First-principles data

Q: What does HSE06 give for PbCd2SeTe2 (010) [Cm, monoclinic] (9.0 Å film)?
A: The ionization energy is 5.34 eV.

Q: What does PBEsol give for MgAg2SiSSe3 (010) [Cm, monoclinic] (8.1 Å film)?
A: The ionization energy is 5.76 eV.

Task: estimate the HSE06 result for SrLaAuSTe2 (010) [Cmcm, orthorhombic] (14.4 Å film).
Answer: ionization energy 4.04 eV

Q: What does HSEsol+SOC give for Zr2Pt2GaBi (110) [I-42d, tetragonal] (11.2 Å film)?
A: The ionization energy is 4.06 eV.

Task: estimate the rVV10 result for Rb2CdSnCl6 (10-10) [R-3, rhombohedral] (6.6 Å film).
Answer: ionization energy 5.86 eV

Task: estimate the PBEsol result for ordered In0.5Ga0.5S0.5Se0.5 (100) [Pmn2_1, orthorhombic] (11.7 Å film).
Answer: ionization energy 5.77 eV

Q: What does r2SCAN give for InTaO3 (110) [C2/m, monoclinic] (12.5 Å film)?
A: The ionization energy is 5.87 eV.

Q: What does r2SCAN give for AgCuIn2Se4 (100) [I-42m, tetragonal] (5.9 Å film)?
A: The ionization energy is 5.58 eV.

Q: What does HSE06 give for the (100) surface of RbGdTe4 [P4/nbm] (6.8 Å film)?
A: The ionization energy is 5.28 eV.

Task: estimate the PBEsol result for YNbIr2Sb2 (010) [Pmn2_1, orthorhombic] (9.0 Å film).
Answer: ionization energy 3.52 eV

Q: What does HSE06 give for the (110) surface of zircon-type ScVO4 [I41/amd] (7.2 Å film)?
A: The ionization energy is 8.73 eV.

Q: What does rVV10 give for a freestanding sheet of RhTeBr [P2_1/m, monoclinic] (1 layer)?
A: The ionization energy is 6.08 eV.

Q: What does PBEsol give for HfZr2S6 (11-20) [P-3m1, trigonal] (9.4 Å film)?
A: The ionization energy is 5.12 eV.

Task: estimate the HSE06+D3(BJ) result for a freestanding sheet of ordered W0.6Mo0.4S1.2Se0.8 [Cm, monoclinic] (1 layer).
Answer: ionization energy 5.91 eV

Q: What does rev-vdW-DF2 give for a freestanding sheet of thorium nitride iodide (ThNI) [P4/nmm, tetragonal] (3 layers)?
A: The ionization energy is 6.10 eV.

Task: estimate the r2SCAN result for LiFeCl4 (100) [I-4, tetragonal] (5.6 Å film).
Answer: ionization energy 8.14 eV